Calculated properties

crystal; system; theory; remark; result
amorphous oxide of In and Ga in the atomic ratio 2:1; In atom (bonded to 5 O at 2.00 to 2.18 Å) (the lower in coupling of 2 such), non-defective cell, melt-quench realization 8; r2SCAN; "such values missed their lab check, which had only other elements; a learned potential made the glass"; "quadrupole coupling C_Q of ¹¹⁵In 140 MHz; field-gradient asymmetry η 0.62"
a free-standing (101) film of 6 cation layers cut from anatase (I41/amd) TiO2; 2×1 cell, bare, doped with 1 Be for Ti and 1 O vacancy per 39 Å² cell, dopants in the second cation layer; one-shot HSE06 on r2SCAN+rVV10 orbitals and geometries; not checked against measurements; solution energy (taking up wurtzite BeO and giving off rutile TiO2) 2.110 eV per Be
the reaction N2H4* → NH2NH* + H* on Mo(321) precovered with 10.8 F per nm²; 1.11 nm² cell; r2SCAN+rVV10//rev-vdW-DF2; "the same calculation in rev-vdW-DF2 missed its lab check on clean surfaces' barriers; the layer rearranges into a higher form than its reference, and a lower one may exist"; activation barrier from the adsorbed reactant 0.85 eV
gaseous GaMe(AsH3); name: (arsine)(methyl)gallium; binary-encounter-Bethe (BEB) theory on G0W0 levels//ωB97X-D3(BJ); not checked against measurements; "electron-impact ionization rate coefficient (Maxwellian electrons, kT = 2 eV) 9.3e-16 m³/s; electron-impact ionization rate coefficient (Maxwellian electrons, kT = 3 eV) 5.2e-15 m³/s; electron-impact ionization rate coefficient (Maxwellian electrons, kT = 5 eV) 2.6e-14 m³/s; electron-impact ionization rate coefficient (Maxwellian electrons, kT = 10 eV) 1.1e-13 m³/s"
bond-breaking attack by aqueous OH⁻, with N(CH3)4⁺ present, on the Si–O bond of the low-k SiOCH model cluster Si(OSiH3)(CH3)2–OSiH3; associative mechanism, 3 additional explicit waters, preformed etchant complex at 1 mol/L; PBE0-D3(BJ)/SMD//B3LYP-D4; this method missed its lab check; "Gibbs energy barrier at 25 °C (largest rise from the reactants or any minimum reached first) 64.2 kJ/mol; log10 of the Eyring rate per bond in s⁻¹ (25 °C, 1 mol/L of preassociated etchant) 1.5"
polar orthorhombic (Pca21) ZrO2 with Y on 3.12% of the cation sites and H on 1.56% of the anion sites; stress-free, one quasi-random Zr31YO63H cell, uniform polarization reversal with oxygen crossing the cation planes, through Pbcm; r2SCAN+rVV10; -; "mean travel of the anions relative to the cations 0.707 Å; effective charge of an anion over its travel -1.98 e"
amorphous oxide of In and Zn in the atomic ratio 2:1; "O atom (bonded to 3 In and 1 Zn; to 2 In and 1 Zn without the defect; 2.95 Å from the defect) at interstitial H (charge -1; as H on metal; nearest metals In at 1.8 Å, In at 1.9 Å, In at 3.0 Å, In at 3.4 Å and Zn at 3.7 Å)"; LAK on r2SCAN geometries; "such values missed their lab check; a learned potential made the glass; usually not the lowest form at this charge; includes a lasting rearrangement of the glass"; quadrupole coupling C_Q of ¹⁷O -2.06 MHz
pristine (110) facet of GaP; "reaction Bi(CH3)3(g) → Bi(CH3)2* + CH3* (dissociative adsorption; Bi(CH3)2 goes to the P atom and CH3 to the Ga atom) at two bonded surface atoms (bare Ga and bare P), 1.25 nm² surface cell"; HSE06-D3(BJ)//r2SCAN+rVV10; its k-points omit Γ, so the gap may be too wide; "calculated gap of the thin slab with its surface states (before the step) 2.34 eV; highest occupied level of the slab (before the step, relative to vacuum) -6.03 eV; lowest unoccupied level of the slab (before the step, relative to vacuum) -3.69 eV; calculated gap of the thin slab with its surface states (at the transition state) 1.73 eV; calculated gap of the thin slab with its surface states (with the products adsorbed) 2.34 eV"
rock-salt GaN co-doped with 16.7 at.% Li and 16.7 at.% Nb (cation basis); 0 GPa, Ga32Li8Nb8N48 quasirandom supercell, single configuration; r2SCAN+rVV10; -; "mean Bader charge of Ga 1.73 e; mean Bader charge of Nb 2.45 e; mean Bader charge of Li 0.89 e; mean Bader charge of N -1.71 e"
α-aluminum oxide; substitutional silicon on the aluminum site, net spin moment: 0 μB for charge -1, 1 μB for charge -2; HSE06; "it has rearranged away from the named sites; such energies were too low in their lab check"; "vertical photoionization energy (electron release from charge -2) 2.62 eV; vertical emission energy if radiative (hole capture at charge -2) 5.50 eV"
the reaction Hf(NH3)CpCl2* → Hf(NH3)CpCl* + Cl* on HfN(100); -; non-spin-polarized r2SCAN+rVV10//rev-vdW-DF2; "the same calculation in rev-vdW-DF2 missed its lab check; these minima needn't be the lowest"; "forward barrier from the local minimum just before the transition state 0.240 eV; reverse barrier from the local minimum just after the transition state 0.488 eV"
amorphous oxide of Ga and Zn in the atomic ratio 1:2; "Zn atom (with a share of the trapped electrons; neighbours O at 1.97, 2.05 and 2.22 Å; nearest metal Zn at 2.34 Å; 2.39 Å from the defect) at interstitial H (charge -1; as a hydroxyl; nearest metals Zn at 2.2 Å, Zn at 2.4 Å, Zn at 2.4 Å, Zn at 2.4 Å and Zn at 2.7 Å)"; r2SCAN; "such values missed their lab check; a learned potential made the glass; metals trap two of the electrons, and in HSE06 such forms are almost never as stable as charge +1; includes a lasting rearrangement of the glass; the sign means little, as η is near 1"; "quadrupole coupling C_Q of ⁶⁷Zn 25.9 MHz; field-gradient asymmetry η 0.88"
(0001)-oriented β-Si3N4 with 6.0 NH2 and 6.0 NH surface species per nm²; "band of the antisymmetric N-H stretch of weakly hydrogen-bonded NH2 bonded to Si (the lower in wavenumber of 2 such; 2 modes per cell) at the reacting site after the step N-H* + HfI4 → N-HfI3* + HI, 1.5 nm² supercell"; rev-vdW-DF2; the product may have lower forms; mean length of the stretching bonds 1.022 Å
reaction Rh(cod)(Cp)* → Rh(cyclo[CH2CH2CHCHCH2CHCHCH])(Cp)* + H* on Rh(111) precovered with 7.6 CO per nm²; 1.57 nm² cell, cod: 1,5-cyclooctadiene; RPBE//rev-vdW-DF2; "the barrier may be too high, as the path starts above the reactants' lowest state; any barrier to entering the layer is left out"; energy of the transition state relative to the gas-phase reactant 0.81 eV
clean monoclinic HfO2(-111) slab; Si atom (bonded to 3 H and N, and to O of the surface) of intact adsorbed SiH3(NiPr2), θ = 0.76 nm⁻²; r2SCAN+rVV10; at best metastable, as a reacted form is lower; "shortest bond length Si-H 1.49 Å; longest bond length Si-H 1.59 Å; bond length Si-N 1.86 Å; bond length Si-O (to the surface) 1.78 Å; height above the adsorbate-free surface's top heavy atom 1.5 Å"
a-InGaZnO (In:Ga:Zn = 2:1:3); "O atom (neighbours In at 2.13 Å (which has 5 O), In at 2.16 Å (5 O), In at 2.23 Å (6 O), In at 2.27 Å (6 O); 2.84 Å from the defect) at an O vacancy (charge 0; the missing O was bonded to 1 In, 1 Ga and 1 Zn; nearest metals Ga at 1.7 Å, Zn at 1.7 Å, In at 2.2 Å, In at 3.0 Å and Zn at 3.3 Å)"; LAK ΔSCF on r2SCAN geometries; "not checked against measurements; a learned potential made the glass"; core-level O 1s binding-energy shift (relative to its element's mean in the defect-free film) 0.01 eV